compound, space group, functional, B_0 [GPa]
cubic pyrochlore Ca2Ta2O7, -, vdW-DF2, 144
Hf3Cu, "P4/mmm, No. 123", HSE06, 113
SrPtH4, "Immm, No. 71", HISS, 42
Pt2NiSi3, "R3m, No. 160", PET-OMat-S (machine-learned potential), 151